DFT results

When substitutional titanium (TiC) in carbon (C) (space group Fd-3m, No. 227) (total spin moment of 1 μB in the +1 charge state and 0 μB in the 0 charge state) is calculated with r2SCAN meta-GGA (remark: one charge would lose its carrier to a band), the mass-weighted displacement ΔQ between charge states +1 and 0 is 0.66 amu^½ Å and the max. atomic displacement, +1/0 is 0.07 Å.

When the reaction CH3OH* → CH3* + OH* on Rh(111) precovered with 1.9 (Cp) per nm² (1.57 nm² cell) is calculated with rev-vdW-DF2 (remark: this method missed its lab check on clean surfaces' barriers; a lower path, on which other bonds change too, may exist; it binds differently on the clean surface; the clean surface's cell may differ in width), the ΔEa,app (covered − clean), with gas-phase reference states is 0.27 eV.